Computed values

According to r²SCAN+rVV10, Zn₂O₂F₄ in C2/m, monoclinic has a formation energy of -1.9 eV/atom. At the DFT-r2SCAN level, TmPtP in P-6m2 shows a mean Bader charge (Tm) of 1.82 e, a mean Bader charge (Pt) of -1.15 e and a mean Bader charge (P) of -0.67 e. At the r²SCAN+rVV10 level, VPdSe₄ in C2/m, monoclinic shows an electrons per atom (filled shells, Pd 4d) of 8.7, a band centre from the Fermi level (filled shells, Pd 4d) of -3.99 eV, an electrons per atom (filled shells, V 3d) of 3.7, a band centre from the Fermi level (filled shells, V 3d) of -2.05 eV, an electrons per atom (filled shells, Se 4p) of 4.4 and a band centre from the Fermi level (filled shells, Se 4p) of -3.11 eV. At the DFT-r2SCAN level, Pd₄La₂SbAs₃ in P4̄m2, tetragonal shows a reflectance (450 nm) of 45 %, a reflectance (550 nm) of 46 %, a reflectance (633 nm) of 44 % and a reflectance (650 nm) of 44 %.